Calculated properties

When a Si atom (in ClH2Si; bonded to 2 H and Cl, and to O of the surface) of reacted SiH2Cl2 (split into ClH2Si (on La and O) and Cl (on La)) on clean h-La2O3(0001) surface (coverage 0.83 per nm²) is calculated with r2SCAN on r2SCAN+rVV10 geometries (remark: other products may be lower; a little less sure, as it converged slowly), the Bader charge of Si with the core hole (hole charge included) is 2.27 e and the Bader electrons gained by the adsorbate upon core-hole creation (overestimates the charge transfer) is 0.31.

When an O atom (bonded to 2 In, 1 Ga and 1 Zn; 3.33 Å from the defect) at an O vacancy with one H 2.2 Å away (charge -1; as H on metal; the missing O was bonded to 1 In and 2 Ga; the metals nearest to the vacant site are Ga at 1.0 Å, Ga at 1.8 Å, In at 2.7 Å, In at 3.0 Å and Zn at 3.4 Å) in amorphous 2:1:1 indium-gallium-zinc oxide is calculated with r²SCAN (remark: not checked against measurements; a learned potential made the glass; metals trap two of the electrons, and in HSE06 such forms are almost never as stable as charge +1; without the cell's charged background, about 0.2 eV higher per unit of positive charge; with the core hole its sign may differ), the initial-state chemical shift of the O 1s binding energy from its mean in the defect-free film is 0.18 eV and the ΔEB(O 1s, initial state) with respect to the same site in the defect-free cell is -0.21 eV.

We ran r²SCAN on an In atom (bonded to 6 O; 2.77 Å from the defect) at an O vacancy (charge 0; the missing O was bonded to 2 In and 2 Ga; nearest metals Ga at 1.0 Å, Ga at 2.2 Å, In at 2.2 Å, In at 2.8 Å and Ga at 3.2 Å) in a-In-Ga-O (cation ratio In:Ga = 1:5) (remark: not checked against measurements; a learned potential made the glass; with the core hole its sign may differ) and found that its initial-state chemical shift of the In 1s binding energy from its mean in the defect-free film is 0.39 eV and its ΔEB(In 1s, initial state) with respect to the same site in the defect-free cell is 0.13 eV.

We ran ωB97X-D3(BJ) on gaseous Mg(EtCp)(OH)⁺ (doublet, cation of: (ethylcyclopentadienyl)(hydroxo)magnesium) and found that its vibrational zero-point energy is 4.133 eV.

We ran LAK on r2SCAN geometries on a Ga atom (bonded to 4 O; 3.70 Å from the defect) at two interstitial H from a split H2 (charge 0; as one H on metal and a hydroxyl; the metals nearest to either H are Ga at 1.6 Å, Ga at 2.4 Å, Ga at 2.5 Å, Zn at 2.8 Å and Ga at 3.0 Å) in a-Ga-Zn-O (cation ratio Ga:Zn = 5:1) (remark: such values missed their lab check; a learned potential made the glass) and found that its nuclear quadrupole coupling constant C_Q of ⁷¹Ga is 23.7 MHz.

We ran r²SCAN on H_i near the Al2O3/InAs(001) interface with In termination (7.1 Å into the InAs from interface 1, the upper cation-terminated (001) face of InAs against Al2O3, bonded to 1 As at charge +1, bonded to 1 In at charge -1) (remark: one site in one model; shallow levels aren't counted) and found that its thermodynamically stable charge state for all Fermi levels in the InAs gap is 1 e.

When a C atom (bonded to 3 H and Si; C-Si 1.86 Å) of intact adsorbed SiMe3(NMe2) on bixbyite In2O3 exposing an adsorbate-free (111) plane (coverage 0.56 per nm²) is calculated with PBEsol ΔSCF on r2SCAN+rVV10 geometries (remark: its lab check passed, but had no case like this), the C 1s core-level binding energy (CLBE, from the surface's pre-adsorption vacuum level, aligned to one measured peak) is 289.20 eV.

We ran harmonic transition-state theory on r2SCAN+rVV10//rev-vdW-DF2 on the dissociation of adsorbed CH3CHCH2 into adsorbed CH2CHCH2 and H on Al(CH3)-precovered Al/Rh-terminated RhAl(110) (5.9 Al(CH3)/nm²) (1.01 nm² cell) (remark: the same calculation in rev-vdW-DF2 missed its lab check on clean surfaces' barriers; the layer rearranges into a higher form than its reference, and a lower one may exist) and found that its log10 of the forward rate coefficient in s⁻¹ at 200 °C is -14.7, its log10 of the forward rate coefficient in s⁻¹ at 300 °C is -10.3, its log10 of the forward rate coefficient in s⁻¹ at 400 °C is -7.2 and its common logarithm of the reaction probability per surface collision from the gas phase at 300 °C, layer blocking not included is -24.0.

When Ga migration by the vacancy mechanism in RuSi in Pm-3m (on Si's site, paired with a vacancy of Si) is calculated with r²SCAN (remark: this method missed its lab check; may not be converged with the cell's size), the Ea for diffusion at constant cv is 2.03 eV.

When an O atom (bonded to 1 Ga and 3 Zn at 1.89 to 2.25 Å) in amorphous Ga-Zn oxide (Ga:Zn = 1:5) (defect-free, quenched sample 3) is calculated with HSE06 on r2SCAN geometries (remark: such values missed their lab check; a learned potential made the glass; the sign means little, as η is near 1), the C_Q(¹⁷O) is -2.92 MHz.

We ran r²SCAN on a substitutional O impurity at the F site complexed with a substitutional Y impurity at the Ca site in CaF2 in Fm-3m (charge +1, Cs symmetry, atom: the defect's O, with 1 Y, 3 Ca and 6 F as neighbours) and found that its largest wavenumber from the one-atom partial Hessian (rest of the lattice frozen) is 375 cm^-1, its second-highest vibrational wavenumber from the single-atom partial Hessian (all other atoms frozen) is 304 cm^-1 and its lowest vibrational wavenumber from the single-atom partial Hessian (all other atoms frozen) is 259 cm^-1.

We ran LDA on polar orthorhombic (Pca21) HfO2 with Sc on 12.5% of the cation sites and compensating vacancies on 3.12% of the O sites (clamped to the polar phase's (001) plane at +2% biaxial strain, in its own lowest orientation, one quasi-random Hf28Sc4O62 cell) (remark: not checked against measurements) and found that its calculated VBM–CBM gap (counting any defect levels) is 3.81 eV.

When a N-on-B antisite defect in c-BN (charge -1, spin 1/2, about Cs symmetry, nucleus: N with 3 B at 1.48 to 1.51 Å, with the most spin) is calculated with HSE, the ¹⁴N isotropic hyperfine coupling constant is 70.9 MHz, the axial part b of the ¹⁴N hyperfine interaction (A∥ = a_iso + 2b) is 23.8 MHz, the e²Qq/h (¹⁴N) is -0.52 MHz, the η is 0.47, the atomic spin population (Voronoi partitioning) is 0.405 electrons and the s-projected spin magnetization within the atom's PAW sphere is 0.028 electrons.

We ran HSE on a substitutional S impurity at the O site complexed with a substitutional Zr impurity at the Si site in quartz (SiO2) in P3221 (charge -1, spin 1/2, about C1 symmetry, nucleus: S with 1 Si at 2.02 Å and 1 Zr at 2.47 Å, part of the defect, 2.47 Å from the atom with the most spin) (remark: the isotropic part lacks core polarization) and found that its smallest-magnitude principal component of A(³³S) is 6.05 MHz, its ³³S principal hyperfine coupling constant of intermediate magnitude is -8.09 MHz and its ³³S principal hyperfine coupling constant of largest magnitude is -8.50 MHz.

We ran transition-state theory with Eckart tunneling on ωB97M-V//ωB97X-D3(BJ) on the gas-phase protolysis SiClI3 + HI → SiI4 + HCl (remark: this method missed its lab check on rates) and found that its base-10 logarithm of the limiting high-pressure rate constant k∞ in cm³ molecule⁻¹ s⁻¹ at 100 °C is -39.3, its base-10 logarithm of the limiting high-pressure rate constant k∞ in cm³ molecule⁻¹ s⁻¹ at 200 °C is -33.8, its base-10 logarithm of the limiting high-pressure rate constant k∞ in cm³ molecule⁻¹ s⁻¹ at 300 °C is -30.2 and its base-10 logarithm of the limiting high-pressure rate constant k∞ in cm³ molecule⁻¹ s⁻¹ at 400 °C is -27.7.

When gaseous GaMe2(NEtMe) (name: (ethylmethylamido)dimethylgallium) is calculated with CCSD(T)//ωB97X-D3(BJ) (remark: not checked against measurements; the ion is at best metastable), the AEA is -0.17 eV and the vertical detachment energy of the anion is 0.63 eV.

We ran r²SCAN on a substitutional Si impurity at the Al site complexed with a H interstitial in theta-Al2O3 in C2/m (charge 0, C1 symmetry, atom: the defect's H, with 1 Si and 1 Al as neighbours) and found that its largest principal self-force constant with all other atoms frozen is 17.9 eV/Å², its self-force constant along the middle principal axis with the rest of the lattice frozen is 11.1 eV/Å², its smallest eigenvalue of the on-site force-constant matrix with all other atoms held fixed is 6.20 eV/Å² and its ΔZPE (H − D, harmonic approximation) is 94 meV.

When the reaction Ga-O + HCl → Ga-Cl + H-O of one molecule with one Ga-O bond in vitreous Ga2O3 (at one 1.84 Å bond picked for a low transition state, with the attacked Ga bonded to 4 O, and the leaving O to 3 Ga at angles of 94° and 118° to the bond, in the product) is calculated with r2SCAN+rVV10 (remark: a learned potential made the glass; other bonds change too; the molecule splits at another bond first; the attacked bond doesn't fully break), the d(Ga–O) between the attacked and leaving atoms is 1.95 Å, the Ga(attacked)–Cl(molecule) distance is 2.37 Å, the distance of the transferred hydrogen atom from the molecule's chlorine atom is 2.45 Å and the separation between the departing oxygen and the hydrogen being transferred is 1.00 Å.

We ran r2SCAN ΔSCF on r2SCAN+rVV10 geometries on a C atom (bonded to O and Mo; one of 4 alike) of intact adsorbed Mo(CO)6 on bare Cu(100) (coverage 0.99 per nm²) (remark: not checked against measurements; at best metastable, as a reacted form is lower) and found that its C 1s core-level shift (work function of the adsorbate-free surface added) with respect to C bound to O and Mo in gaseous molybdenum hexacarbonyl is -2.64 eV, its initial-state part of the C 1s shift (relative to C bonded to O and Mo in gaseous hexacarbonylmolybdenum, after adding the adsorbate-free surface's work function) is 0.17 eV and its final-state (screening) part of the C 1s shift (relative to C bonded to O and Mo in gaseous hexacarbonylmolybdenum, after adding the adsorbate-free surface's work function) is -2.81 eV.

When the reaction Si3H8* → SiH3SiH2* + SiH3* on Si-terminated tetragonal WSi2(112) precovered with 9.6 CO per nm² (1.24 nm² cell) is calculated with r2SCAN+rVV10//rev-vdW-DF2 (remark: the same calculation in rev-vdW-DF2 missed its lab check on clean surfaces' barriers; the surface itself rearranges; the layer rearranges into a lower form than its reference; an adsorbed state may be short-lived; the layer has a lower arrangement that the search missed; counts from the reactant's rearranged layer; the search may have missed a lower arrangement of the layer; may include a further rebuilding of the surface; the layer is metastable; a lower path may have been missed; no saddle, and the path may rise further), the peak energy of the proposed pathway relative to the adsorbed products at infinite separation is 3.49 eV.

When Sn-doped m-ZrO2 (P21/c), 6.25 cat% Sn (clamped to the polar phase's (111) plane at 0% biaxial strain, in its own lowest orientation, one quasi-random Zr30Sn2O64 cell) is calculated with LDA (remark: not checked against measurements; the monoclinic phase is strongly distorted), the calculated VBM–CBM gap (counting any defect levels) is 3.90 eV.

When wurtzite AlN with Y on 8.33% of the cation sites, with the dopants filling adjacent basal planes in turn (stress-free, Al44Y4N48 cell, uniform polarization reversal through the layered hexagonal structure) is calculated with HSE06 on r2SCAN+rVV10 geometries (remark: not checked against measurements), the ferroelectric switching barrier is 219.5 meV per formula unit.

When gaseous Si(NH2)(OMe)3 (name: aminotrimethoxysilane) is calculated with binary-encounter-Bethe (BEB) theory on Hartree-Fock orbitals with an ωB97M-V threshold (remark: this method missed its lab check), the maximum total electron-impact ionization cross section is 17.4 Å².

When a substitutional Nb impurity at the Zr site complexed with a substitutional Sr impurity at the Zr site in monoclinic ZrO2 in P21/c (charge -2, spin 1/2, about C1 symmetry, nucleus: Zr with 7 O at 2.06 to 2.27 Å, 3.41 Å from the atom with the most spin) is calculated with r2SCAN on HSE06 geometries (remark: hardly checked against measurements for such a metal; the isotropic part lacks core polarization; in a test radical the isotropic part was over 25% off the all-electron value), the b(⁹¹Zr) (axial hf coupling, A∥ = a + 2b) is -0.40 MHz.

When a free-standing (10-10) film of 6 cation layers cut from wurtzite (P63mc) AlN (3×2 cell, bare, doped with 1 Ga for Al per 92 Å² cell, dopants in the outermost cation layer) is calculated with r2SCAN+rVV10 (remark: not checked against measurements; the k-mesh can miss a band edge), the depth of the valence band maximum below the vacuum level of the face near the dopants is 5.87 eV, the ionization potential on the side away from the dopants is 5.83 eV, the electron affinity (E_vac − EC), near-dopant face is 2.75 eV, the electron affinity (EA) at the face farther from the dopants is 2.70 eV and the calculated VBM–CBM gap (counting any surface states) is 3.12 eV.

We ran r2SCAN+rVV10 on the etch step (*Ge)2(*GeH)Ge• + Br2(g) → (*Ge)2(*GeH)GeBr + Br(g) (the dangling bond taking Br from Br2) on germanium (100) surface in the 2×1 reconstruction with one hydrogen atom at each end of every dimer (1.28 nm² cell) (remark: not checked against measurements; other bonds change too) and found that its desorption energy E_des of the volatile product is 1.22 eV.

We ran GGA-PBEsol on polar orthorhombic (Pca21) Hf0.75Zr0.25O2 with Y on 12.5% of the cation sites and compensating vacancies on 3.12% of the O sites (stress-free, one quasi-random Hf21Zr7Y4O62 cell, uniform polarization reversal with the polar and spacer layers swapping roles) (remark: not checked against measurements) and found that its ferroelectric switching barrier is 44.3 meV per formula unit, its relative energy of the reversed state (initial state = 0, dopants not redistributed) is 41.6 meV per formula unit and its spontaneous polarisation along c, taken as half the switched charge is 41.6 μC/cm².

When a substitutional Sr impurity at the Hf site complexed with a substitutional W impurity at the Hf site in baddeleyite-type HfO2 (charge +1, spin 1/2, about C1 symmetry, nucleus: W with 7 O at 1.80 to 2.24 Å, part of the defect, 3.87 Å from the atom with the most spin) is calculated with PBEsol on HSE06 geometries (remark: transition-metal guests' couplings missed their lab check; this charge is never the stable one; the PAW potential made test molecules' isotropic parts too large; the isotropic part lacks core polarization), the ¹⁸³W isotropic hyperfine coupling constant is -0.14 MHz.

We ran LAK on r2SCAN geometries on an O atom (bonded to 2 Ga; 3.37 Å from the defect) at an O vacancy (charge 0; the missing O was bonded to 3 Ga; nearest metals Ga at 1.5 Å, Ga at 1.5 Å, Ga at 2.4 Å, Ga at 3.0 Å and Ga at 3.0 Å) in a-In-Ga-O (cation ratio In:Ga = 1:2) (remark: such values missed their lab check; a learned potential made the glass) and found that its C_Q(¹⁷O) is -6.22 MHz.

When the reaction Si(CH2CH2CF3)(CH3)2-OSiH3 + OH⁻ (aqueous Si–O cleavage, cluster model for silylated oxides or low-k films) (3 further explicit waters, etchant at 1 mol/L, associative path) is calculated with ωB97M-V/C-PCM//B3LYP-D4 (remark: this method missed its lab check), the G(reactant complex) − G(separated reactants) at 25 °C is 42.2 kJ mol⁻¹, the ΔG‡(TS1) vs. separated reactants (Si–O formation, 25 °C) is 68.3 kJ mol⁻¹, the Gibbs free energy of the intermediate (adduct) relative to the separated reactants at 25 °C is 57.3 kJ mol⁻¹, the ΔG of TS2 vs. separated reactants (Si–O cleavage, 25 °C) is 65.3 kJ mol⁻¹ and the free energy of the product complex with respect to the isolated reactants at 25 °C is 3.8 kJ mol⁻¹.

When a Bi substitutional complexed with a Se substitutional in diamond cubic Si (in its lowest form at each charge) is calculated with HSE, the relaxation volume for q = +1, EF at the VBM is 18.1 Å3, the relaxation volume for q = +1, EF at the CBM is 15.2 Å3, the linear strain dependence of the formation energy under in-plane biaxial tension on (001), defect charge +1, Fermi level pinned at the valence band edge is -139 meV/%, the strain derivative of the defect formation energy for uniaxial stress along [110] (tensile strain positive), charge state +1, EF at the VBM, minimum over defect orientations is -99 meV/% and the max. dE_f/dε over orientations (uniaxial stress ∥ [110], tensile ε > 0, q = +1, EF = E_VBM) is -31 meV/%.

We ran rev-vdW-DF2 on CH3N(CH3)CH2CHNCH3* on Al-terminated NiAl(100) (remark: this method missed its lab check on binding energies) and found that its Gibbs free energy change on adsorption (harmonic) at 200 °C and 10 Pa is -1.82 eV, its Gibbs free energy change on adsorption (harmonic) at 300 °C and 10 Pa is -1.49 eV and its Gibbs free energy change on adsorption (harmonic) at 400 °C and 10 Pa is -1.16 eV.